Crystal	System	Method	Remark	Result
amorphous In-Ga-Zn oxide (In:Ga:Zn = 1:4:1)	O atom (bonded to 4 Ga; 3.62 Å from the defect) at interstitial H (charge +1; as a hydroxyl; nearest metals Ga at 2.4 Å, Ga at 2.4 Å, Ga at 2.8 Å, Zn at 3.0 Å and Ga at 3.1 Å)	LAK on r²SCAN geometries	such values missed their lab check; a learned potential made the glass	quadrupole coupling C_Q of ¹⁷O 2.99 MHz
amorphous In-Ga-Zn oxide (In:Ga:Zn = 3:2:1)	O atom (bonded to 1 In and 2 Ga; 2.49 Å from the defect) at an O vacancy holding two H (charge 0; as two H on metals; the missing O was bonded to 1 In, 1 Ga and 1 Zn; nearest metals Ga at 1.8 Å, Zn at 1.9 Å, In at 2.2 Å, Ga at 3.2 Å and Ga at 3.5 Å)	r2SCAN	such values missed their lab check; a learned potential made the glass	quadrupole coupling C_Q of ¹⁷O 5.88 MHz; field-gradient asymmetry η 0.58